DFT results

compound; space group; case; theory; remark; result
YInS2; R-3m; -; r²SCAN+rVV10; -; "change of the mean refractive index with pressure 36.56 10⁻³ per GPa; largest stress-optic coefficient 35.88 per TPa; largest acousto-optic figure of merit for longitudinal sound 77.73 10⁻¹⁵ s³/kg; largest Brillouin figure n⁷p²/ρv 4891 10⁻⁹ m² s/kg"
cubic AlTi₂O₄; Fd-3m, no. 227; -; DFT (PBEsol); -; bulk modulus 222 GPa
monoclinic CsTiO(NO₃)₃; P2₁, no. 4; -; r²SCAN+rVV10; -; computed band gap 2.78 eV
tetragonal Nb₅P₃; I4/mcm, no. 140; spin-orbit: if heavy; r2SCAN meta-GGA; -; "logarithmic mean energy of the phonons that couple in r2SCAN, with any correction for spin-orbit coupling 16.2 meV; London penetration depth without defects in r2SCAN, with any correction for spin-orbit coupling 92 nm; coherence length without defects in r2SCAN, with any correction for spin-orbit coupling 11 nm; spread of the superconducting gap over the Fermi surface in r2SCAN, with any correction for spin-orbit coupling 19 %; product of λ and the phonons' mean square energy in r2SCAN, with any correction for spin-orbit coupling 511 meV²"
orthorhombic Cs₂WSe₄; Pnma, no. 62; -; HSE06 hybrid DFT; -; computed least direct gap 2.26 eV
NaCl-type hafnium monocarbide; -; -; DFT (PBEsol); -; "phonon-limited resistivity at 300 K along the best direction 13.35 μΩ cm; ratio of the highest to the lowest resistivity by direction 1.00; phonon-limited resistivity at 77 K by Ziman's formula 1.00 μΩ cm; rise of the phonon-limited resistivity with temperature at 300 K 0.513 % per K; Drude lifetime of the electrons at 300 K 29.1 fs; plasma energy in PBEsol 3.55 eV"
MoRuB4; P-6m2; -; r2SCAN meta-GGA; -; net moment 0.00 μB per atom
monoclinic V₂F₅; C2/c, no. 15; -; r2SCAN meta-GGA; -; "largest atomic moment 2.09 μB; magnetisation 0.67 T; lead of parallel spins over the best other order 3 meV per magnetic atom"
monoclinic YNb₅C₆; C2/m, no. 12; -; r2SCAN meta-GGA; -; "density 7.31 g/cm³; energy above competing phases 47 meV/atom; cohesive energy 7.42 eV/atom; states at Fermi level 0.30 per eV per atom"
rhombohedral HfSnO₃; R3m, no. 160; -; HSE06 hybrid DFT; -; static permittivity 21.0
RhCuAl3; P3m1; spin-orbit: if heavy; phonons alone in r²SCAN, at 300 K; -; "phonon-limited resistivity at 300 K 15.08 μΩ cm; mean free path of electrons at 300 K in r2SCAN, with any correction for spin-orbit coupling 19.1 nm"
orthorhombic MnGe₃O₈; Cmmm, no. 65; temperature: 300; r2SCAN meta-GGA; without scattering by spins; "lattice thermal conductivity in its best direction at 300 K by the Boltzmann equation in r2SCAN 51.82 W/(m K); mean lattice thermal conductivity with one isotope of each element at 300 K by the Boltzmann equation in r2SCAN 41.85 W/(m K); lattice thermal conductivity along a at 300 K by the Boltzmann equation in r2SCAN 36.21 W/(m K); lattice thermal conductivity along b at 300 K by the Boltzmann equation in r2SCAN 32.32 W/(m K); lattice thermal conductivity along c at 300 K by the Boltzmann equation in r2SCAN 51.82 W/(m K)"
triclinic Ga₃OCl₅; P-1, no. 2; (100) surface plane; r²SCAN+rVV10; -; surface energy 0.15 J/m²
CaBi; Fm-3m; -; rev-vdW-DF2; -; energy of formation -0.60 eV per atom
rhombohedral GaGe₈As; R3m, no. 160; -; r2SCAN meta-GGA; -; volume 22.9 Å³ per atom
tetragonal GaSnSbO₆; P4₂nm, no. 102; -; r2SCAN meta-GGA; -; computed least direct gap 1.92 eV
monoclinic BiRh₂AsTe₂; P2₁, no. 4; (001) surface plane; r²SCAN+rVV10; -; surface energy 0.97 J/m²
orthorhombic CuInHfS₃; Cmcm, no. 63; (010) surface plane; r2SCAN meta-GGA; -; ionization potential 4.58 eV
Sc3TiTa2; P4mm; -; r2SCAN meta-GGA; -; energy of formation 0.11 eV per atom
BaWO4; I41/amd; -; r2SCAN meta-GGA; -; computed band gap 5.02 eV
Sr2Bi2MgTi3O12; C2; -; r2SCAN meta-GGA; -; computed band gap 3.02 eV
Hf3TiNi2; Fd-3m; -; r2SCAN meta-GGA; -; Fermi velocity 2.22 10⁵ m/s
orthorhombic Ni₅Te₄; Pmm2, no. 25; -; r2SCAN meta-GGA; -; "spin polarisation of the current, negative for the minority spin 0.00 %; lowest plasma frequency of any direction 2.23 eV; highest plasma frequency of any direction 3.69 eV; resistivity times mean free path 20.7 10⁻¹⁶ Ω m²; resistivity times mean free path, along the best axis 13.5 10⁻¹⁶ Ω m²; resistivity times mean free path, along the worst axis 39.6 10⁻¹⁶ Ω m²"
rhombohedral TlCaF₃; R3c, no. 161; -; HSEsol; -; energy of formation -3.12 eV per atom